Computed values

Crystal & Symmetry & System & Theory & Result \\
\hline
Zr2VN3 & Amm2 & - & r2SCAN & D(E) averaged from about 0.2 eV below to about 0.2 eV above EF 0.500 states/eV per atom; ħω_p (directional average) 3.068 eV; orientation-averaged ρλ product 17.74 10⁻¹⁶ Ω m² \\
Nb5In & P4/mmm & - & HSE06 & D(E) averaged from about 0.2 eV below to about 0.2 eV above EF 0.682 states/eV per atom \\
Ag8CuNi & Cmmm & -3% biaxial strain in the (001) plane & HSE06 & D(E) averaged from about 0.2 eV below to about 0.2 eV above EF 0.256 states/eV per atom; mean in-plane stress (negative in compression) -3.770 GPa \\
MgZn3S2Se2 & R-3m & - & PBEsol & D(E) averaged from about 0.2 eV below to about 0.2 eV above EF 0.129 states/eV per atom \\
Ta2W3CN4 & P3m1 & - & AM05 & D(E) averaged from about 0.2 eV below to about 0.2 eV above EF 0.362 states/eV per atom \\
1T-PdSe2 & P-3m1 & at 20 GPa & BLYP & D(E) averaged from about 0.2 eV below to about 0.2 eV above EF 0.432 states/eV per atom; average Fermi velocity 6.159 10⁵ m/s \\
vanadium monoxide & P4/nmm & - & optB88-vdW & D(E) averaged from about 0.2 eV below to about 0.2 eV above EF 0.731 states/eV per atom; average Fermi velocity 3.589 10⁵ m/s \\
K2WOCl5 & I4mm & same cell size and shape as Rb2WOCl5 & PBEsol & D(E) averaged from about 0.2 eV below to about 0.2 eV above EF 0.410 states/eV per atom \\
ScCdNi4 & F-43m & - & r2SCAN & D(E) averaged from about 0.2 eV below to about 0.2 eV above EF 0.623 states/eV per atom \\
LaY2Cd & P4/mmm & same cell size and shape as LaY2In & LDA & D(E) averaged from about 0.2 eV below to about 0.2 eV above EF 1.370 states/eV per atom; average Fermi velocity 2.551 10⁵ m/s \\
Hf2Zr2Al3 & P6/mmm & - & BLYP & D(E) averaged from about 0.2 eV below to about 0.2 eV above EF 0.546 states/eV per atom \\
InScCu2O2Te2 & P4mm & 5 GPa & PBEsol & D(E) averaged from about 0.2 eV below to about 0.2 eV above EF 0.215 states/eV per atom \\
Ta3Mo & Fm-3m & - & AM05+SOC & D(E) averaged from about 0.2 eV below to about 0.2 eV above EF 1.059 states/eV per atom; average Fermi velocity 5.996 10⁵ m/s \\
MgLu2RhO6 & R-3 & - & r²SCAN+rVV10 & D(E) averaged from about 0.2 eV below to about 0.2 eV above EF 0.439 states/eV per atom; spin polarization near the Fermi level -89.07 %; maximum local spin moment 0.533 Bohr magnetons \\
nickel digermanide & I4/mcm & - & r²SCAN+rVV10 & D(E) averaged from about 0.2 eV below to about 0.2 eV above EF 0.431 states/eV per atom \\
Co2C & Pnnm & -1.5% biaxial strain in the (001) plane & MS-B86bl & D(E) averaged from about 0.2 eV below to about 0.2 eV above EF 0.872 states/eV per atom; strain energy 5.613 meV atom⁻¹; mean in-plane stress (negative in compression) -6.889 GPa \\
LaRhSi2 & R-3m & - & r2SCAN & D(E) averaged from about 0.2 eV below to about 0.2 eV above EF 0.404 states/eV per atom; average Fermi velocity 4.644 10⁵ m/s; ħω_p (directional average) 3.766 eV; bare in-plane plasma frequency ωp,ab 4.170 eV; ωp ∥ c 2.790 eV; orientation-averaged ρλ product 19.12 10⁻¹⁶ Ω m² \\
KCu2As2 & I4/mmm & - & PBEsol & D(E) averaged from about 0.2 eV below to about 0.2 eV above EF 0.292 states/eV per atom; ħω_p (directional average) 4.272 eV; bare in-plane plasma frequency ωp,ab 4.259 eV; ωp ∥ c 4.299 eV; orientation-averaged ρλ product 18.28 10⁻¹⁶ Ω m²; in-plane ρ0 × λ (⊥ c) 18.11 10⁻¹⁶ Ω m² \\
SbRh3 & Pm-3m & +2.4% biaxial strain in the (001) plane, other dimensions held & OFR2 & D(E) averaged from about 0.2 eV below to about 0.2 eV above EF 0.571 states/eV per atom; average Fermi velocity 3.210 10⁵ m/s; strain energy 24.81 meV atom⁻¹; mean in-plane stress (negative in compression) 10.96 GPa \\
hexagonal vanadium disilicide & - & sheared by +0.75% between the [11-20] and [1-100] axes & SOGGA & D(E) averaged from about 0.2 eV below to about 0.2 eV above EF 0.588 states/eV per atom; strain energy 0.381 meV atom⁻¹; shear stress 1.317 GPa \\
Ca2RuRhGe2 & P-4m2 & same cell size and shape as Sr2RuRhGe2 & PBEsol+SOC & D(E) averaged from about 0.2 eV below to about 0.2 eV above EF 0.609 states/eV per atom \\
Ga5NSb4 & Cm & - & HSE06 & D(E) averaged from about 0.2 eV below to about 0.2 eV above EF 0.045 states/eV per atom \\
ordered In0.5Ga0.5Te & R-3m & - & PBEsol & D(E) averaged from about 0.2 eV below to about 0.2 eV above EF 0.424 states/eV per atom; average Fermi velocity 9.260 10⁵ m/s; ħω_p (directional average) 6.589 eV; bare in-plane plasma frequency ωp,ab 6.666 eV; ωp ∥ c 6.432 eV; orientation-averaged ρλ product 12.11 10⁻¹⁶ Ω m² \\
VPtAl2 & P4/mmm & - & r²SCAN-L & D(E) averaged from about 0.2 eV below to about 0.2 eV above EF 0.622 states/eV per atom; average Fermi velocity 3.571 10⁵ m/s \\